Relaxed structures from a DFT study of a Ga vacancy near the interface of HfO2 on GaAs(110)

They can include metastable forms and reference structures, such as a clean host or a free molecule. Learned potentials proposed many of the starting structures, and made any amorphous part.

A periodic cell (As48Ga47H4Hf39O78, charge +3), relaxed in r2SCAN:
216
Lattice="11.3358 0 0 0 12.0234 0 -0.0142 0.5917 27.5038" pbc="T T T"
As 1.417 0.2 0.187
As 6.882 4.393 0.258
Ga 8.571 10.491 0.303
Ga 3.003 2.159 0.398
As 1.263 3.877 0.426
Ga 3.09 10.559 0.452
Ga 8.591 6.062 0.67
As 7.49 8.277 0.681
Ga 2.318 5.939 1.078
As 0.472 7.528 2.017
Ga 5.856 0.197 2.203
As 9.545 1.776 2.158
As 4.337 2.113 2.429
Ga 5.678 4.166 2.386
Ga 5.752 8.134 2.437
As 4.397 10.17 2.396
As 9.724 11.195 2.378
Ga 0.582 12.054 2.408
Ga 0.018 3.623 2.482
As 10.105 5.808 2.538
As 4.287 6.159 2.472
As 1.442 8.026 4.29
As 6.963 0.192 4.407
Ga 8.431 2.134 4.373
As 1.491 4.024 4.419
As 7.116 4.198 4.369
As 7.214 8.228 4.394
Ga 2.893 10.075 4.37
As 1.6 0.129 4.543
Ga 3.024 2.126 4.497
Ga 2.928 6.077 4.5
Ga 8.575 6.176 4.484
Ga 8.498 10.362 4.47
As 9.925 2.137 6.327
Ga 0.051 4.106 6.406
Ga 5.749 4.153 6.447
Ga 11.324 8.129 6.374
Ga 5.763 8.156 6.429
As 4.253 10.09 6.406
As 9.964 10.165 6.407
Ga 5.616 12.135 6.429
Ga 0.016 0.15 6.475
As 4.322 2.162 6.52
As 4.333 6.147 6.478
As 9.96 6.112 6.458
Ga 8.516 2.135 8.361
As 1.469 4.17 8.381
As 1.433 8.148 8.381
As 7.124 8.161 8.447
Ga 2.825 10.159 8.431
As 7.117 12.13 8.351
Ga 2.849 2.157 8.492
As 7.12 4.146 8.451
Ga 2.88 6.175 8.48
Ga 8.53 6.15 8.469
Ga 8.559 10.147 8.467
As 1.431 12.179 8.472
As 9.982 2.176 10.323
Ga 5.676 12.156 10.335
Ga 0.065 4.178 10.37
Ga 5.628 4.157 10.435
As 9.942 6.15 10.444
Ga 5.648 8.213 10.433
As 4.197 10.188 10.443
As 4.25 2.129 10.482
As 4.262 6.191 10.501
Ga 0.054 8.12 10.461
As 10.008 10.139 10.466
Ga 0.03 12.187 10.533
Ga 8.487 2.264 12.238
As 7.277 12.167 12.189
As 1.521 4.159 12.329
Ga 8.38 6.206 12.346
As 7.027 4.185 12.426
As 7.023 8.22 12.429
As 1.449 8.106 12.514
Ga 8.57 10.107 12.467
Ga 2.738 10.191 12.485
Ga 2.901 2.12 12.579
Ga 2.961 6.14 12.633
As 1.37 12.216 12.62
Ga 5.663 12.096 13.908
Ga 11.31 4.488 14.141
As 10.006 2.328 14.189
As 9.666 6.241 14.389
Ga 11.17 8.197 14.382
As 4.15 10.224 14.404
Ga 5.676 4.169 14.512
Ga 5.645 8.247 14.49
As 4.341 2.062 14.55
Ga 11.122 12.223 14.604
As 4.281 6.193 14.734
As 9.787 10.192 14.652
H 8.948 2.372 15.273
O 1.124 5.034 15.442
O 6.478 11.704 15.576
H 6.614 8.462 15.695
O 7 4.154 15.954
O 0.402 8.032 16.292
O 0.087 0.743 16.498
Hf 4.369 11.974 16.595
Hf 8.319 5.639 16.708
Hf 1.574 6.277 16.791
O 8.664 7.918 17.19
O 9.07 3.854 17.274
Hf 10.242 9.09 17.3
O 5.862 1.235 17.448
O 6.528 6.336 17.438
Hf 7.235 11.646 17.352
O 3.092 1.231 17.476
O 2.723 10.794 17.459
Hf 10.388 2.36 17.59
Hf 6.927 2.902 17.616
O 3.249 7.519 17.622
O 8.542 1.343 17.682
O 2.903 4.944 17.679
O 5.379 10.551 17.771
O 8.977 10.682 17.79
O 5.107 3.825 17.896
Hf 4.636 5.979 18.009
Hf 1.302 12.236 18.046
O 0.283 5.594 18.075
O 1.083 2.517 18.188
Hf 3.214 3.066 18.373
Hf 3.697 9.34 18.439
O 8.725 5.976 18.732
O 0.05 10.469 18.676
Hf 7.446 7.606 18.902
O 10.816 0.995 19.117
O 10.597 7.984 19.055
O 5.288 7.797 19.241
O 7.264 11.842 19.467
O 10.4 3.523 19.642
Hf 10.55 5.971 19.631
Hf 9.338 11.735 19.557
O 7.154 3.266 19.668
O 2.131 9.099 19.847
O 7.686 9.308 19.881
O 1.931 0.727 19.988
O 4.841 5.283 20.026
O 4.333 2.198 20.07
O 2.259 3.801 20.052
O 4.2 10.361 20.183
Hf 0.705 2.478 20.38
Hf 0.148 9.196 20.355
Hf 6.261 10.531 20.579
O 7.258 6.857 20.822
Hf 8.786 3.428 20.91
O 8.933 1.297 20.973
Hf 5.518 3.518 20.966
O 0.672 6.467 21.052
O 10.116 10.647 21.074
O 9.423 5.319 21.245
Hf 5.268 6.891 21.224
Hf 3.458 0.683 21.263
Hf 2.292 5.234 21.54
O 3.288 7.123 21.486
O 5.401 12.133 21.578
O 10.013 8.074 21.707
Hf 3.101 9.214 21.698
O 5.27 8.89 21.911
O 0.813 3.824 22.043
O 0.15 1.375 22.064
O 7.219 4.363 22.108
O 1.118 8.981 22.249
O 4.076 4.289 22.315
O 7.534 10.892 22.303
O 3.088 11.102 22.523
O 2.788 1.928 22.628
Hf 8.188 6.298 22.559
O 5.91 2.341 22.701
Hf 9.171 9.633 22.708
Hf 9.675 0.934 22.838
O 9.344 3.032 22.878
Hf 0.206 7.276 23.038
O 5.856 6.546 23.176
Hf 6.273 12.295 23.346
O 1.775 5.908 23.395
O 7.75 8.303 23.387
O 9.972 6.141 23.649
Hf 0.85 2.617 23.656
O 10.076 11.174 23.765
Hf 7.539 3.202 23.938
Hf 5.817 8.663 23.911
O 7.914 1.165 24.015
Hf 4.152 3.041 23.989
O 3.469 8.959 23.981
O 10.269 8.699 24.207
O 5.624 10.617 24.317
O 4.565 0.948 24.426
O 7.791 5.338 24.456
Hf 3.527 11.271 24.499
O 10.798 1.447 24.635
O 1.733 12.018 24.746
O 2.345 3.243 24.848
O 0.126 4.282 24.86
O 3.915 5.139 24.943
O 5.868 3.593 24.976
Hf 5.776 5.718 25.155
O 0.852 7.305 25.172
Hf 9.73 5.084 25.348
Hf 1.945 5.308 25.335
Hf 11.268 11.666 25.39
O 5.509 7.644 25.567
O 8.75 3.34 25.746
Hf 2.555 8.54 25.711
O 0.928 9.713 26.019
Hf 10.606 8.565 26.072
O 3.503 10.251 26.38
O 9.865 10.458 26.529
O 9.765 6.71 26.596
H 4.022 2.733 26.732
O 2.818 6.894 26.745
H 6.678 8.763 26.911
As 6.779 0.696 27.388
Ga 8.001 2.811 27.455

A periodic cell (As48Ga47H4Hf39O78, charge +3), relaxed in r2SCAN:
216
Lattice="11.3358 0 0 0 12.0234 0 -0.0142 0.5917 27.5038" pbc="T T T"
As 7.04 0.094 0.025
Ga 8.194 2.256 0.059
As 1.213 0.068 0.311
As 6.96 4.401 0.298
Ga 2.99 1.865 0.397
As 1.462 3.752 0.351
Ga 8.636 10.296 0.427
Ga 2.962 10.51 0.497
Ga 8.67 6.117 0.603
As 7.353 8.217 0.657
Ga 2.879 5.561 0.843
As 10.998 6.554 1.419
As 9.83 2.26 2.142
Ga 5.928 0.24 2.244
Ga 0.079 4.16 2.323
Ga 0.044 0.277 2.442
As 4.352 2.135 2.42
Ga 5.71 4.214 2.402
As 4.353 10.272 2.421
Ga 5.714 8.249 2.462
As 9.922 10.272 2.538
As 4.298 6.248 2.592
As 10.593 7.998 3.305
Ga 8.567 2.269 4.29
As 7.098 0.299 4.389
Ga 2.92 2.225 4.423
As 1.411 4.199 4.382
As 7.162 4.298 4.381
Ga 2.811 10.316 4.391
As 1.417 0.288 4.45
Ga 2.779 6.209 4.539
As 1.389 8.256 4.532
As 7.026 8.361 4.514
Ga 8.485 10.356 4.532
Ga 8.39 6.399 4.766
As 9.91 2.234 6.347
Ga 5.656 0.254 6.384
Ga 0.015 4.198 6.414
Ga 5.693 4.267 6.435
As 4.198 10.281 6.419
Ga 0.001 0.245 6.49
As 4.267 2.266 6.451
As 9.978 6.243 6.546
As 4.241 6.259 6.495
Ga 5.61 8.288 6.528
As 9.93 10.256 6.502
Ga 0.032 8.279 6.609
As 7.081 0.214 8.367
Ga 8.48 2.235 8.365
As 1.446 4.248 8.382
As 1.4 0.253 8.497
Ga 2.841 2.237 8.478
As 7.064 4.238 8.45
Ga 2.852 6.244 8.537
Ga 8.465 6.243 8.518
As 7.068 8.265 8.484
Ga 8.517 10.249 8.52
Ga 2.818 10.29 8.478
As 1.459 8.251 8.555
As 9.948 2.252 10.327
Ga 0.038 4.242 10.368
Ga 5.658 12.242 10.361
As 4.224 2.202 10.485
Ga 5.604 4.223 10.457
As 9.918 6.223 10.469
As 4.249 6.255 10.54
Ga 5.622 8.286 10.482
As 9.975 10.216 10.511
As 4.19 10.273 10.48
Ga -0.002 0.24 10.552
Ga 0.026 8.2 10.554
As 7.26 12.227 12.213
Ga 8.475 2.316 12.254
As 1.502 4.207 12.32
As 7.013 4.231 12.435
Ga 8.356 6.253 12.37
As 7.007 8.271 12.468
Ga 8.547 10.164 12.506
Ga 2.71 10.251 12.5
Ga 2.884 2.173 12.589
As 1.44 8.154 12.57
As 1.346 12.272 12.632
Ga 2.942 6.178 12.665
Ga 5.642 12.141 13.926
Ga 11.297 4.51 14.136
As 9.998 2.355 14.196
As 9.66 6.264 14.399
Ga 11.159 8.221 14.408
As 4.134 10.261 14.405
Ga 5.666 4.187 14.516
Ga 5.626 8.283 14.52
As 4.312 2.101 14.571
Ga 11.106 12.244 14.614
As 9.772 10.217 14.675
As 4.282 6.215 14.754
H 8.934 2.421 15.271
O 1.143 5.057 15.408
O 6.46 11.703 15.585
H 6.569 8.514 15.743
O 7.002 4.145 15.942
O 0.402 8.03 16.3
O 0.08 0.734 16.499
Hf 4.374 11.946 16.611
Hf 8.316 5.622 16.701
Hf 1.562 6.264 16.794
O 8.657 7.913 17.183
O 9.059 3.836 17.282
Hf 10.239 9.076 17.307
O 6.52 6.321 17.422
Hf 7.245 11.639 17.356
O 3.085 1.202 17.47
O 5.856 1.217 17.463
O 2.722 10.765 17.463
Hf 10.384 2.344 17.606
Hf 6.927 2.884 17.602
O 3.235 7.499 17.625
O 8.534 1.329 17.658
O 2.889 4.923 17.676
O 5.38 10.533 17.791
O 8.981 10.669 17.797
O 5.101 3.807 17.877
O 0.248 5.537 18.034
Hf 4.626 5.957 17.99
Hf 1.296 12.211 18.04
O 1.083 2.477 18.191
Hf 3.212 3.038 18.358
Hf 3.693 9.315 18.445
O 8.721 5.969 18.712
O 0.047 10.441 18.683
Hf 7.438 7.589 18.885
O 10.623 7.947 19.038
O 10.808 0.955 19.115
O 5.279 7.782 19.233
O 7.273 11.816 19.47
O 10.408 3.465 19.645
Hf 10.547 5.935 19.609
Hf 9.346 11.69 19.578
O 7.159 3.221 19.651
O 2.14 9.067 19.848
O 7.702 9.284 19.868
O 1.928 0.679 19.983
O 2.258 3.757 20.038
O 4.842 5.246 20.006
O 4.335 2.151 20.052
O 4.185 10.365 20.193
Hf 0.715 2.424 20.391
Hf 0.155 9.161 20.352
Hf 6.266 10.493 20.568
O 7.252 6.823 20.796
Hf 8.782 3.364 20.908
Hf 5.52 3.476 20.945
O 8.942 1.242 20.992
O 0.673 6.395 21.032
O 10.131 10.61 21.092
Hf 3.484 0.608 21.231
O 9.401 5.263 21.19
Hf 5.262 6.851 21.206
Hf 2.297 5.18 21.522
O 3.287 7.086 21.474
O 5.427 12.096 21.575
O 10.038 8.035 21.675
Hf 3.106 9.179 21.701
O 5.273 8.855 21.893
O 0.168 1.3 22.068
O 0.873 3.731 22.077
O 7.214 4.303 22.082
O 1.129 8.937 22.241
O 4.087 4.237 22.289
O 7.527 10.81 22.31
Hf 8.185 6.235 22.515
O 3.095 11.063 22.544
O 2.84 1.846 22.62
O 5.924 2.291 22.701
Hf 9.195 9.572 22.714
Hf 9.696 0.882 22.864
O 9.339 2.991 22.883
Hf 0.215 7.229 23.021
O 5.861 6.502 23.149
O 1.794 5.883 23.365
O 7.773 8.235 23.361
Hf 6.285 12.23 23.351
O 10.001 6.042 23.542
Hf 0.928 2.478 23.674
O 10.065 11.112 23.796
Hf 7.539 3.131 23.94
Hf 5.855 8.631 23.882
O 7.922 1.099 24.019
Hf 4.2 2.994 23.966
O 3.48 8.919 23.977
O 10.295 8.604 24.185
O 5.611 10.569 24.33
O 4.601 0.903 24.445
O 7.796 5.265 24.396
Hf 3.514 11.27 24.518
O 10.796 1.391 24.633
O 2.411 3.176 24.848
O 0.191 4.201 24.845
O 1.731 12.079 24.751
O 3.965 5.078 24.887
O 5.891 3.535 25.006
Hf 5.822 5.675 25.122
Hf 9.752 4.988 25.234
O 0.889 7.228 25.199
Hf 1.99 5.237 25.271
Hf 11.277 11.601 25.42
O 5.588 7.603 25.533
Hf 2.567 8.515 25.676
O 8.76 3.298 25.752
O 0.929 9.685 25.907
Hf 10.63 8.459 26.074
O 9.6 6.644 26.356
O 3.454 10.242 26.403
O 3 6.857 26.646
O 9.892 10.333 26.57
H 3.992 2.292 26.731
H 6.458 8.644 26.953

A periodic cell (As48Ga47H4Hf39O78, charge +2, net moment 1 μB), relaxed in r2SCAN:
216
Lattice="11.3358 0 0 0 12.0234 0 -0.0142 0.5917 27.5038" pbc="T T T"
Ga 8.181 2.247 0.076
As 1.23 0.172 0.292
As 6.902 4.372 0.269
Ga 2.881 2.09 0.426
As 1.251 3.951 0.429
Ga 8.649 10.368 0.464
Ga 2.954 10.572 0.492
As 7.344 8.27 0.626
Ga 8.525 6.125 0.661
Ga 2.381 5.975 1.05
As 0.479 7.735 2.074
Ga 5.883 0.196 2.193
As 9.765 2.074 2.177
Ga 0.003 0.153 2.415
As 4.309 2.097 2.413
Ga 5.658 4.152 2.382
As 4.356 10.204 2.389
Ga 11.299 3.914 2.485
As 10.071 6.046 2.53
As 4.286 6.173 2.509
Ga 5.713 8.163 2.461
As 10.024 10.137 2.454
As 7.105 0.119 4.326
Ga 8.505 2.121 4.301
As 1.461 8.092 4.348
As 1.429 0.173 4.41
Ga 2.93 2.112 4.449
As 1.474 4.089 4.409
As 7.118 4.159 4.36
Ga 2.828 10.192 4.353
Ga 8.558 10.169 4.419
Ga 2.903 6.106 4.522
Ga 8.521 6.183 4.498
As 7.11 8.181 4.457
As 9.921 2.142 6.324
Ga 5.686 12.131 6.341
Ga 0.019 0.152 6.442
As 4.309 2.13 6.447
Ga 0.037 4.118 6.397
Ga 5.723 4.139 6.417
Ga 11.304 8.151 6.406
As 4.226 10.143 6.379
As 9.938 10.169 6.438
As 4.303 6.138 6.501
As 9.943 6.125 6.456
Ga 5.683 8.166 6.457
Ga 8.508 2.144 8.345
As 7.107 12.141 8.335
As 7.096 4.147 8.436
As 1.464 4.153 8.375
As 1.44 8.152 8.393
Ga 2.825 10.18 8.418
Ga 2.862 2.137 8.453
Ga 2.863 6.162 8.493
Ga 8.504 6.158 8.457
As 7.095 8.175 8.451
Ga 8.544 10.154 8.476
As 1.414 12.181 8.464
As 9.968 2.179 10.32
Ga 5.669 12.162 10.32
Ga 0.06 4.172 10.361
Ga 5.623 4.159 10.429
As 9.934 6.152 10.433
Ga 5.643 8.217 10.44
As 4.19 10.193 10.441
As 4.242 2.132 10.469
As 4.256 6.191 10.511
Ga 0.051 8.125 10.46
As 9.998 10.142 10.477
Ga 0.022 12.191 10.525
Ga 8.482 2.264 12.239
As 7.271 12.167 12.184
As 1.512 4.161 12.33
Ga 8.382 6.207 12.344
As 7.024 4.187 12.427
As 7.02 8.221 12.44
As 1.446 8.109 12.519
Ga 8.569 10.11 12.475
Ga 2.737 10.197 12.482
Ga 2.899 2.123 12.569
Ga 2.958 6.14 12.636
As 1.365 12.221 12.62
Ga 5.666 12.097 13.91
Ga 11.31 4.487 14.149
As 10.002 2.329 14.194
As 9.665 6.243 14.394
Ga 11.172 8.197 14.389
As 4.147 10.229 14.408
As 4.341 2.062 14.548
Ga 5.679 4.17 14.517
Ga 5.641 8.247 14.497
Ga 11.127 12.229 14.61
As 4.278 6.191 14.744
As 9.791 10.195 14.664
H 8.947 2.372 15.281
O 1.121 5.029 15.456
O 6.486 11.709 15.58
H 6.602 8.465 15.709
O 7.006 4.156 15.963
O 0.406 8.029 16.3
O 0.094 0.751 16.508
Hf 4.374 11.977 16.597
Hf 8.323 5.642 16.717
Hf 1.578 6.274 16.801
O 8.667 7.925 17.201
O 9.074 3.856 17.285
Hf 10.248 9.095 17.306
O 6.533 6.337 17.447
Hf 7.238 11.647 17.359
O 3.101 1.234 17.483
O 5.87 1.239 17.453
O 2.732 10.797 17.467
Hf 10.398 2.366 17.607
Hf 6.934 2.906 17.63
O 3.254 7.521 17.632
O 8.551 1.345 17.7
O 2.908 4.946 17.697
O 5.384 10.554 17.769
O 8.98 10.686 17.803
O 5.112 3.828 17.899
Hf 4.642 5.981 18.023
O 0.285 5.591 18.084
Hf 1.309 12.239 18.055
O 1.092 2.52 18.199
Hf 3.224 3.066 18.389
Hf 3.706 9.342 18.448
O 8.732 5.982 18.738
O 0.062 10.472 18.676
Hf 7.45 7.609 18.915
O 10.826 0.995 19.128
O 10.613 7.986 19.057
O 5.294 7.797 19.249
O 7.263 11.844 19.476
Hf 10.555 5.975 19.642
Hf 9.339 11.746 19.568
O 7.161 3.27 19.682
O 10.408 3.52 19.656
O 2.143 9.107 19.854
O 7.692 9.31 19.893
O 1.943 0.731 19.995
O 4.857 5.28 20.035
O 4.35 2.201 20.08
O 2.27 3.798 20.066
O 4.214 10.366 20.192
Hf 0.714 2.478 20.397
Hf 0.157 9.201 20.36
Hf 6.271 10.535 20.601
O 7.267 6.856 20.832
Hf 8.793 3.427 20.931
O 8.94 1.295 20.986
Hf 5.532 3.515 20.993
O 0.683 6.459 21.057
O 10.125 10.653 21.077
Hf 5.277 6.884 21.24
Hf 3.47 0.685 21.275
O 9.428 5.32 21.252
O 3.297 7.126 21.492
Hf 2.301 5.232 21.554
O 5.409 12.136 21.599
O 10.03 8.079 21.699
Hf 3.112 9.221 21.71
O 5.28 8.889 21.918
O 0.161 1.371 22.073
O 0.827 3.819 22.059
O 7.233 4.359 22.132
O 1.13 8.98 22.249
O 4.09 4.296 22.326
O 7.538 10.891 22.318
O 3.091 11.108 22.534
O 2.809 1.93 22.637
Hf 8.192 6.293 22.576
O 5.92 2.341 22.721
Hf 9.184 9.636 22.711
Hf 9.689 0.927 22.858
O 9.354 3.03 22.889
Hf 0.216 7.273 23.042
O 5.877 6.542 23.182
O 1.79 5.915 23.401
O 7.763 8.305 23.394
Hf 6.279 12.3 23.372
Hf 0.859 2.609 23.677
O 9.982 6.137 23.653
O 10.07 11.171 23.783
Hf 5.829 8.669 23.914
O 7.926 1.163 24.031
Hf 4.168 3.047 24.008
Hf 7.571 3.2 23.985
O 3.476 8.973 23.983
O 10.287 8.688 24.184
O 5.618 10.62 24.329
O 4.577 0.955 24.451
O 7.806 5.343 24.478
Hf 3.516 11.295 24.521
O 10.792 1.452 24.637
O 1.727 12.063 24.745
O 2.356 3.255 24.848
O 0.143 4.289 24.866
O 5.885 3.588 24.995
O 3.937 5.127 24.956
Hf 5.795 5.712 25.183
O 0.868 7.305 25.182
Hf 1.964 5.316 25.348
Hf 9.753 5.099 25.375
Hf 11.277 11.679 25.435
O 5.497 7.641 25.554
Hf 2.564 8.563 25.708
O 8.788 3.36 25.774
O 0.926 9.733 25.978
Hf 10.607 8.57 26.052
O 3.462 10.293 26.4
O 9.865 10.419 26.531
O 9.74 6.746 26.598
H 3.889 2.612 26.744
O 2.877 6.922 26.725
H 6.444 8.738 26.925
As 6.987 0.691 27.475

A periodic cell (As48Ga47H4Hf39O78, charge +1), relaxed in r2SCAN:
216
Lattice="11.3358 0 0 0 12.0234 0 -0.0142 0.5917 27.5038" pbc="T T T"
As 7.039 0.113 0.005
Ga 8.207 2.267 0.109
As 1.233 0.171 0.301
As 6.894 4.364 0.288
As 1.276 4.19 0.425
Ga 2.804 2.207 0.467
Ga 8.669 10.35 0.47
Ga 2.894 10.457 0.502
Ga 8.488 6.162 0.611
As 7.307 8.309 0.649
Ga 2.368 6.424 0.666
Ga 5.84 0.23 2.201
As 9.794 2.204 2.191
As 0.043 8.259 2.318
Ga 0.013 0.256 2.419
As 4.273 2.152 2.43
Ga 11.308 4.119 2.443
Ga 5.593 4.235 2.379
As 4.185 6.236 2.371
As 4.323 10.237 2.41
Ga 5.658 8.178 2.489
As 9.945 6.216 2.571
As 9.919 10.263 2.58
Ga 8.479 2.2 4.298
As 1.402 0.247 4.437
As 7.058 0.199 4.352
As 1.431 4.174 4.406
As 7.047 4.206 4.375
Ga 2.83 6.199 4.406
As 1.369 8.222 4.438
Ga 2.802 10.266 4.383
Ga 2.897 2.193 4.454
Ga 8.442 6.217 4.528
As 7.048 8.223 4.492
Ga 8.446 10.231 4.54
As 9.887 2.208 6.33
Ga 5.644 0.191 6.365
Ga 0.002 4.188 6.399
Ga 5.654 4.212 6.416
As 4.218 6.217 6.44
As 4.198 10.217 6.407
Ga 11.317 0.218 6.461
As 4.252 2.199 6.473
As 9.902 6.188 6.471
Ga 5.626 8.222 6.479
Ga 11.276 8.213 6.485
As 9.904 10.23 6.496
Ga 8.47 2.203 8.347
As 1.427 4.202 8.382
As 7.047 4.204 8.434
Ga 2.795 10.23 8.44
As 7.073 12.198 8.357
As 1.379 0.204 8.485
Ga 2.822 2.186 8.477
Ga 2.83 6.207 8.475
Ga 8.471 6.204 8.47
As 1.41 8.2 8.452
As 7.056 8.22 8.467
Ga 8.502 10.206 8.515
As 9.937 2.216 10.322
Ga 5.643 12.2 10.344
Ga 0.031 4.208 10.37
Ga 5.599 4.192 10.439
As 9.903 6.186 10.449
As 4.214 2.167 10.488
As 4.229 6.222 10.5
Ga 0.023 8.157 10.501
Ga 5.616 8.247 10.458
As 4.167 10.228 10.458
As 9.967 10.174 10.508
Ga 11.326 12.226 10.542
Ga 8.466 2.284 12.248
As 7.252 12.188 12.204
As 1.494 4.176 12.331
As 7.004 4.205 12.435
Ga 8.361 6.225 12.362
As 1.43 8.124 12.544
As 6.997 8.238 12.457
Ga 8.549 10.126 12.507
Ga 2.71 10.22 12.491
Ga 2.887 2.143 12.594
Ga 2.942 6.152 12.632
As 1.341 12.243 12.634
Ga 5.653 12.113 13.935
As 9.987 2.326 14.197
Ga 11.294 4.482 14.152
As 9.656 6.241 14.405
Ga 11.166 8.191 14.413
As 4.133 10.238 14.406
Ga 5.675 4.168 14.532
Ga 5.619 8.25 14.512
As 4.323 2.074 14.58
Ga 11.107 12.221 14.626
As 4.261 6.19 14.74
As 9.777 10.186 14.688
H 8.926 2.392 15.273
O 1.118 5.01 15.453
O 6.478 11.675 15.593
H 6.572 8.466 15.73
O 7.022 4.131 15.958
O 0.415 8.003 16.311
O 0.094 0.714 16.511
Hf 4.388 11.918 16.622
Hf 8.34 5.609 16.734
Hf 1.592 6.237 16.81
O 8.682 7.884 17.221
O 9.09 3.817 17.294
Hf 10.264 9.051 17.341
O 6.548 6.301 17.448
Hf 7.262 11.614 17.37
O 3.102 1.178 17.48
O 5.877 1.193 17.469
O 2.747 10.739 17.489
Hf 10.408 2.321 17.635
Hf 6.949 2.863 17.619
O 8.549 1.308 17.671
O 2.924 4.902 17.685
O 3.265 7.478 17.651
O 5.396 10.504 17.782
O 9.003 10.65 17.814
O 5.123 3.779 17.881
Hf 4.661 5.935 18.03
O 0.296 5.546 18.084
Hf 1.313 12.184 18.058
O 1.1 2.455 18.205
Hf 3.231 3.014 18.378
Hf 3.728 9.291 18.48
O 8.746 5.938 18.75
O 0.082 10.41 18.697
Hf 7.46 7.564 18.941
O 10.825 0.927 19.131
O 10.638 7.934 19.08
O 5.315 7.765 19.257
O 7.277 11.784 19.481
Hf 9.353 11.672 19.608
O 7.196 3.212 19.661
O 10.441 3.457 19.677
Hf 10.573 5.92 19.654
O 2.174 9.053 19.884
O 7.742 9.27 19.902
O 1.951 0.662 19.986
O 4.368 2.13 20.045
O 2.274 3.746 20.047
O 4.931 5.231 20
O 4.228 10.351 20.218
Hf 0.743 2.399 20.429
Hf 0.188 9.142 20.393
Hf 6.303 10.47 20.631
O 7.29 6.809 20.844
Hf 8.81 3.373 20.943
O 8.957 1.23 20.987
Hf 5.56 3.44 20.96
O 0.695 6.382 21.069
O 10.162 10.594 21.11
Hf 3.518 0.574 21.232
O 9.445 5.266 21.255
Hf 5.297 6.803 21.266
O 3.321 7.053 21.49
Hf 2.301 5.148 21.562
O 5.453 12.078 21.616
O 10.076 8.027 21.724
Hf 3.148 9.151 21.746
O 5.312 8.823 21.903
O 0.188 1.263 22.085
O 0.916 3.685 22.113
O 7.253 4.312 22.132
O 4.121 4.228 22.235
O 1.165 8.908 22.274
O 7.577 10.84 22.334
O 3.084 11.045 22.549
O 2.898 1.833 22.589
Hf 8.212 6.234 22.598
O 5.967 2.288 22.704
Hf 9.215 9.567 22.75
Hf 9.702 0.862 22.871
O 9.364 2.958 22.872
Hf 0.237 7.218 23.078
O 5.904 6.482 23.186
O 1.807 5.87 23.396
O 7.778 8.247 23.358
Hf 6.303 12.248 23.401
Hf 0.966 2.405 23.731
O 10.024 6.043 23.656
O 10.083 11.105 23.824
Hf 4.254 2.987 23.948
Hf 5.848 8.626 23.929
Hf 7.625 3.158 24.014
O 3.561 8.912 24.003
O 7.95 1.109 24.061
O 10.261 8.586 24.239
O 5.626 10.577 24.338
O 4.615 0.899 24.474
O 7.84 5.29 24.501
Hf 3.483 11.288 24.535
O 10.765 1.406 24.634
O 4.042 4.968 24.736
O 1.749 12.273 24.697
O 2.456 3.14 24.849
O 0.215 4.172 24.872
O 5.949 3.48 25.029
Hf 5.83 5.645 25.192
O 0.912 7.263 25.212
Hf 2.082 5.191 25.283
Hf 9.863 5.04 25.404
Hf -0.014 11.639 25.436
O 5.709 7.587 25.569
O 0.975 9.786 25.638
Hf 2.599 8.473 25.734
O 8.845 3.339 25.807
Hf 10.733 8.526 26.088
O 3.179 6.676 26.321
O 3.46 10.301 26.377
O 9.757 6.737 26.602
O 9.996 10.383 26.644
H 3.856 2.729 26.831
H 6.401 8.885 26.95
